Computed values

r2SCAN+rVV10 gives orthorhombic antipolar ZrO2 (space group No. 61, Pbca) containing germanium on 6.25% of its cation sites (in-plane cell vectors of the polar phase's (001) plane scaled by -2% biaxial strain, own orientation of lowest energy, one special quasi-random Zr30Ge2O64 cell) an effective CN of Ge of 5.8, a mean interatomic distance from Ge to its bonded neighbors of 1.939 Å, an effective CN of Zr of 6.8, a mean interatomic distance from Zr to its bonded neighbors of 2.136 Å, an effective CN of O of 3.3 and a mean interatomic distance from O to its bonded neighbors of 2.117 Å.